First-principles data

* PdEu2SrO5 (P4/mbm, No. 127): HSE06 hybrid DFT calculated bandgap 2.33 eV
* TiSnCl6 (C2/m): HSE06 hybrid DFT calculated bandgap 1.69 eV